Computed values

With PET-OMat-S (machine-learned potential), we obtain for YSc2AlN4 (R-3m) (at 9 GPa) a wavenumber of the lowest-lying optical phonon at the Brillouin zone centre (negative if imaginary) of 142.8 1/cm.
Calculations on CaYNi2As2 (P-3m1) with PET-OMat-S (machine-learned potential) yield a wavenumber of the lowest-lying optical phonon at the Brillouin zone centre (negative if imaginary) of 84.68 1/cm.
With MACE-MPA-0 (machine-learned potential), we obtain for Ca3Ga3Ge2SbO14 (P321) (in the unit cell of Sr3Ga3Ge2SbO14) a wavenumber of the lowest-lying optical phonon at the Brillouin zone centre (negative if imaginary) of -61.53 1/cm.
Calculations on Pt3Ni2 (C2/m) with PET-OMat-S (machine-learned potential) yield a wavenumber of the lowest-lying optical phonon at the Brillouin zone centre (negative if imaginary) of 100.6 1/cm.
Calculations on InAlP2 (P-4m2) (+1% equibiaxial strain in (001)) with DFT (PBEsol) yield a wavenumber of the lowest-lying optical phonon at the Brillouin zone centre (negative if imaginary) of 97.71 1/cm, a directionally averaged lattice thermal conductivity κ_L at 300 K of 34.20 W/(m·K), a lattice thermal conductivity κ_⊥ (normal to c) at 300 K of 37.87 W/(m·K), a lattice thermal conductivity κ_L along c at 300 K of 26.87 W/(m·K) and a mean κ_lat of the monoisotopic crystal at T = 300 K of 34.28 W/(m·K).
Calculations on YNbSe4 (C2/c) (+2% biaxial strain in the (010) plane, other dimensions held) with PET-MAD-S 1.6 (machine-learned potential) yield a wavenumber of the lowest-lying optical phonon at the Brillouin zone centre (negative if imaginary) of 59.46 1/cm.
With DFT (r2SCAN), we obtain for chalcopyrite ZnSiSb2 a wavenumber of the lowest-lying optical phonon at the Brillouin zone centre (negative if imaginary) of 60.26 1/cm, a directionally averaged lattice thermal conductivity κ_L at 300 K of 20.60 W/(m·K), a lattice thermal conductivity κ_⊥ (normal to c) at 300 K of 20.79 W/(m·K), a lattice thermal conductivity κ_L along c at 300 K of 20.22 W/(m·K) and a mean κ_lat of the monoisotopic crystal at T = 300 K of 21.20 W/(m·K).
Calculations on CoCu5 (P4/mmm) ([001] axis strained by +2.25%, remaining dimensions unchanged) with PET-OMat-S (machine-learned potential) yield a wavenumber of the lowest-lying optical phonon at the Brillouin zone centre (negative if imaginary) of 79.45 1/cm.
With r²SCAN+D3(BJ), we obtain for NbSe2IBr (P-1) a wavenumber of the lowest-lying optical phonon at the Brillouin zone centre (negative if imaginary) of 55.54 1/cm.
Calculations on ditantalum silicide (I4/mcm) (-1.2% equibiaxial strain in (110)) with PET-OMAD-S (machine-learned potential) yield a wavenumber of the lowest-lying optical phonon at the Brillouin zone centre (negative if imaginary) of 99.12 1/cm.
Calculations on ZrTiCu2Si4 (P4mm) with DFT (PBEsol) yield a wavenumber of the lowest-lying optical phonon at the Brillouin zone centre (negative if imaginary) of 144.2 1/cm, a phonon-limited in-plane resistivity ρ_ab at 300 K of 25.83 μΩ-cm, a phonon resistivity ρ_ph parallel to c at T = 300 K of 37.07 μΩ-cm, an electron-phonon interaction constant lambda of 0.354 and an electron mean free path at 300 K of 6.360 nm.
Calculations on WPt2 (I4/mmm) with DFT (PBEsol) yield a wavenumber of the lowest-lying optical phonon at the Brillouin zone centre (negative if imaginary) of 76.18 1/cm.
Calculations on Ga3Al2P4Bi (R3m) with DFT (PBEsol) yield a wavenumber of the lowest-lying optical phonon at the Brillouin zone centre (negative if imaginary) of 26.24 1/cm.
With PET-MAD-S 1.6 (machine-learned potential), we obtain for baddeleyite titanium dioxide ((001) in-plane biaxial strain of +3%, no out-of-plane cell relaxation) a wavenumber of the lowest-lying optical phonon at the Brillouin zone centre (negative if imaginary) of 90.68 1/cm.
With DFT (PBEsol), we obtain for L12-ordered Au3Cu (-4.5% strain applied along the [111] axis) a wavenumber of the lowest-lying optical phonon at the Brillouin zone centre (negative if imaginary) of 76.72 1/cm.
With HISS, we obtain for ScIrGa2 (Cmcm) a wavenumber of the lowest-lying optical phonon at the Brillouin zone centre (negative if imaginary) of 77.50 1/cm.
With DFT (PBEsol), we obtain for PbPtO4 (I41md) a wavenumber of the lowest-lying optical phonon at the Brillouin zone centre (negative if imaginary) of -124.7 1/cm.
Calculations on Ta2Li (P21/m) (P = 20 GPa) with DFT (r2SCAN) yield a wavenumber of the lowest-lying optical phonon at the Brillouin zone centre (negative if imaginary) of 66.83 1/cm.
Calculations on AgAuS2 (C2/m) (+1% strain applied along the [100] axis) with rVV10 yield a wavenumber of the lowest-lying optical phonon at the Brillouin zone centre (negative if imaginary) of 48.19 1/cm.
Calculations on Mg4ZnCd3Hg4 (P-43m) with hybrid DFT (HSE06) yield a wavenumber of the lowest-lying optical phonon at the Brillouin zone centre (negative if imaginary) of 20.47 1/cm.
With DFT (r2SCAN), we obtain for CoPt2Ni (P2/m) (-1.2% equibiaxial strain in (001)) a wavenumber of the lowest-lying optical phonon at the Brillouin zone centre (negative if imaginary) of 76.93 1/cm.
Calculations on AgTlGeF6 (P312) (-4.5% equibiaxial strain in (0001)) with DFT (r2SCAN) yield a wavenumber of the lowest-lying optical phonon at the Brillouin zone centre (negative if imaginary) of -58.35 1/cm, an average ε_∞ of 2.354, a directionally averaged long-wavelength refractive index of 1.534 and a signed birefringence (n_ε − n_ω) of -0.005.
Calculations on InGaSeTe (P3m1) with rVV10 yield a wavenumber of the lowest-lying optical phonon at the Brillouin zone centre (negative if imaginary) of 15.83 1/cm.
With DFT (PBEsol), we obtain for MgPtPd2 (P4/mmm) (-2% equibiaxial strain in (001)) a wavenumber of the lowest-lying optical phonon at the Brillouin zone centre (negative if imaginary) of 131.7 1/cm.